Formula, Case, Theory, Isotropic ¹⁴N hyperfine coupling a [MHz], Axial ¹⁴N hyperfine coupling b (A∥ = a + 2b) [MHz], Quadrupole coupling eQVzz/h of ¹⁴N [MHz], Field-gradient asymmetry η, Net spin on the atom (in its Voronoi cell) [electrons], Net s spin on the atom (in its PAW sphere) [electrons]
AlN (aluminum nitride), "beryllium–sulfur complex (Be_Al–S_N), charge +1, spin 1/2, about Cs symmetry, nucleus: N with 4 Al at 1.89 Å, 2.89 Å from the atom with the most spin", HSE, 2.73, 2.22, 0.17, 0.76, 0.038, 0.002